[r2SCAN+U] barium calcium iron oxide (Ba₂CaFeO₆) (Fm-3m): 450 nm reflectance = 34 %, 550 nm reflectance = 27 %, 633 nm reflectance = 19 %, 650 nm reflectance = 18 %
[r2SCAN meta-GGA] intermetallic Sc₂PtAl₃ (P6₃/mmc): 450 nm reflectance = 48 %, 550 nm reflectance = 52 %, 633 nm reflectance = 54 %, 650 nm reflectance = 54 %
[r2SCAN meta-GGA] Ni7Sn (Fm-3m): 450 nm reflectance = 61 %, 550 nm reflectance = 63 %, 633 nm reflectance = 62 %, 650 nm reflectance = 63 %
[r2SCAN meta-GGA] Hf₂Ni₂Ir₂ZnAl (P-4m2): 450 nm reflectance = 40 %, 550 nm reflectance = 39 %, 633 nm reflectance = 39 %, 650 nm reflectance = 41 %
[r2SCAN+rVV10] Y3PtTe (P21/m): 450 nm reflectance = 33 %, 550 nm reflectance = 45 %, 633 nm reflectance = 47 %, 650 nm reflectance = 48 %
[r2SCAN meta-GGA] intermetallic Sr₃Mg₃Ag₈ (Immm): 450 nm reflectance = 75 %, 550 nm reflectance = 78 %, 633 nm reflectance = 79 %, 650 nm reflectance = 79 %
[r2SCAN meta-GGA] Ti2MnRh (P4/mmm): 450 nm reflectance = 58 %, 550 nm reflectance = 57 %, 633 nm reflectance = 55 %, 650 nm reflectance = 55 %
[r2SCAN meta-GGA] Ba4Au9Al13 (P-6m2): 450 nm reflectance = 50 %, 550 nm reflectance = 54 %, 633 nm reflectance = 62 %, 650 nm reflectance = 63 %